Computed values

Compound & Symmetry & System & Functional & Remark & Result \\
\hline
YScNb2O8 & C2 & Cl substituting for O (site 4 of 4), 1 in 16 & r2SCAN & - & cell parameter a 7.119 Å; cell parameter along the b axis 10.92 Å; c-axis lattice parameter 5.120 Å; mean distance between the dopant and the closest atom 2.439 Å; ΔV$_{atom}$/V$_{atom}$ 5.379 % \\
rhombohedral HfZn$_{3}$Ga$_{3}$ & R-3m, no. 166 & - & PBEsol & - & ΔE$_{f}$ -0.2 eV atom⁻¹ \\
trigonal Mg$_{2}$Zn$_{6}$S$_{7}$Se & P3m1, no. 156 & substitutional tellurium on the sulfur site (site 4 of 7), 1 in 21 & r²SCAN+rVV10 & - & substitutional energy 1.3 eV \\
monoclinic La$_{3}$IrPt(001) & C2/m, no. 12 & 9.4 Å film & r²SCAN+SOC & doubtful: it includes the strain energy of another functional's geometry & specific surface energy 0.5 J/m2 \\